Compound  Symmetry  Theory  Magnetization M [Bohr magnetons per atom]
orthorhombic VMnSn$_2$Sb$_2$  F222  r2SCAN+rVV10  0.4
tetragonal LiYSi  P4/nmm  vdW-DF-cx  0.0